Simulation summary

Formula; Case; Method; Remark; Calculated change in the band gap (undoped host with as many electrons in jellium) [eV]; Optical effective mass (undoped host with as many electrons in jellium) [m_e]; Unscreened plasma energy (undoped host with as many electrons in jellium) [eV]
F-43m BP host with tellurium incorporated at 1.56% of the phosphorus lattice positions (6.7×10²⁰ cm⁻³); periodic dopants in charge state q = 0, undoped lattice parameters from r2SCAN, w/o SOC; TASK on r2SCAN geometries; the same calculation in HSE06 missed its lab check; -0.010; 0.352; 1.62